DFT results

## Al2PSb (R3m), -4.5% biaxial strain in the (10-10) plane
r2SCAN+rVV10 results
strain energy: 47.32 meV per atom
average of the two in-plane principal stresses (tension taken as positive): -7.068 GPa

## Bi2OS2 (P4/nmm, tetragonal), +2% biaxial strain in the (001) plane
PET-MAD-S 1.6+D3(BJ) (machine-learned potential) results
strain energy: 9.469 meV per atom
average of the two in-plane principal stresses (tension taken as positive): 3.434 GPa

## KTaO3 (Pm-3m), +2.4% uniaxial strain along [001]
DFT-PBEsol results
strain energy: 8.993 meV per atom
uniaxial stress σ (positive in tension): 9.145 GPa

## Cs2MgI2Cl2 (I4/mmm, tetragonal), -2.25% uniaxial strain along [100]
DFT-r2SCAN results
strain energy: 1.237 meV per atom
uniaxial stress σ (positive in tension): -0.476 GPa

## Ca2AgO6I (R3, rhombohedral), +1.5% uniaxial strain along [1-100]
MACE-MPA-0+D3(BJ) (machine-learned potential) results
strain energy: 0.821 meV per atom
uniaxial stress σ (positive in tension): 1.237 GPa

## Ba3Ti2O7 (Fmm2, orthorhombic), -0.75% uniaxial strain along [010]
r2SCAN+D3(BJ)+SOC results
strain energy: 0.419 meV per atom
uniaxial stress σ (positive in tension): -1.281 GPa

## TaPtAl (F-43m, cubic), -3.6% uniaxial strain along [110]
SevenNet-0 (machine-learned potential) results
strain energy: 5.267 meV per atom
uniaxial stress σ (positive in tension): -2.258 GPa

## LaYTl2S4 (P2/m, monoclinic), +2.4% biaxial strain in the (001) plane
DFT-PBEsol results
strain energy: 7.737 meV per atom
average of the two in-plane principal stresses (tension taken as positive): 1.905 GPa

## CsAuF6 (R-3m, rhombohedral), +1% biaxial strain in the (0001) plane, other dimensions held
PBEsol+D3(BJ) results
strain energy: 0.440 meV per atom
average of the two in-plane principal stresses (tension taken as positive): 0.475 GPa

## GeSi2 (P3m1, trigonal), +2.4% uniaxial strain along [0001]
MS1 results
strain energy: 7.686 meV per atom
uniaxial stress σ (positive in tension): 4.714 GPa

## AgVF6 (C2/m), +1% uniaxial strain along [010]
DFT-PBEsol results
strain energy: 0.042 meV per atom
uniaxial stress σ (positive in tension): 0.099 GPa

## cubic BAs (F-43m, cubic), +0.8% uniaxial strain along [110]
DFT (LDA) results
strain energy: 0.794 meV per atom
uniaxial stress σ (positive in tension): 2.494 GPa

## zinc-blende CdSe, +3% biaxial strain in the (111) plane, other dimensions held
DFT-r2SCAN results
strain energy: 16.84 meV per atom
average of the two in-plane principal stresses (tension taken as positive): 3.148 GPa

## Ni5Al (Cmmm, orthorhombic), -1.5% uniaxial strain along [001]
MACE-MPA-0 (machine-learned potential) results
strain energy: 0.761 meV per atom
uniaxial stress σ (positive in tension): -1.443 GPa

## Rb2HgGeSe4 (I-42m, tetragonal), -1.5% biaxial strain in the (100) plane, other dimensions held
DFT-PBEsol results
strain energy: 2.557 meV per atom
average of the two in-plane principal stresses (tension taken as positive): -0.977 GPa

## CsLiI2 (P4/nmm, tetragonal), -1.5% uniaxial strain along [001]
DFT-PBEsol results
strain energy: 0.704 meV per atom
uniaxial stress σ (positive in tension): -0.387 GPa

## W2SO5 (P4mm), +1.5% biaxial strain in the (110) plane, other dimensions held
MACE-MPA-0 (machine-learned potential) results
remark: doubtful: it relaxed to a cell whose proportions differ from the given one's by over 8%
strain energy: 2.097 meV per atom
average of the two in-plane principal stresses (tension taken as positive): 1.645 GPa

## KLi2F3 (Immm, orthorhombic), +1.6% biaxial strain in the (010) plane
DFT-PBEsol results
strain energy: 1.422 meV per atom
average of the two in-plane principal stresses (tension taken as positive): 1.196 GPa

## Li2PbGeS3Se (Cm, monoclinic), -2% biaxial strain in the (010) plane
DFT (LDA) results
strain energy: 4.453 meV per atom
average of the two in-plane principal stresses (tension taken as positive): -1.766 GPa

## Cd3HgZn2Te6 (Cm, monoclinic), +1% biaxial strain in the (100) plane
Stillinger-Weber (force field) results
strain energy: 1.247 meV per atom
average of the two in-plane principal stresses (tension taken as positive): 0.624 GPa

## InGaSTe2 (Cc), -0.5% biaxial strain in the (001) plane
DFT (LDA) results
strain energy: 0.313 meV per atom
average of the two in-plane principal stresses (tension taken as positive): -0.377 GPa

## wurtzite-stannite Cu2CdSiSe4, +6.75% shear strain between [100] and [001]
DFT-r2SCAN results
strain energy: 7.173 meV per atom
τ_shear: 1.509 GPa

## HgGa4Sb4Te (R3m, rhombohedral), +2% uniaxial strain along [11-20]
DFT-r2SCAN results
strain energy: 2.677 meV per atom
uniaxial stress σ (positive in tension): 1.406 GPa

## Ni7Al (I4/mmm, tetragonal), -0.75% biaxial strain in the (100) plane
EAM (force field) results
strain energy: 0.661 meV per atom
average of the two in-plane principal stresses (tension taken as positive): -1.295 GPa